With HISS, we obtain for the (010) facet of Cd$_5$SSe$_2$Te$_2$ (space group Cm) (t$_{film}$ = 8.8 Å) a calculated min. direct gap of 2.524 eV. With r2SCAN+D3(BJ)-ATM, we obtain for the Rb$_{\mathrm{Ba}}$ defect in BaCu$_3$O$_4$ (space group Cmmm) (1-in-4 replacement) a net magnetic moment of the simulation cell (spin only) of 3 μB and a largest on-site spin moment of 0.524 μB.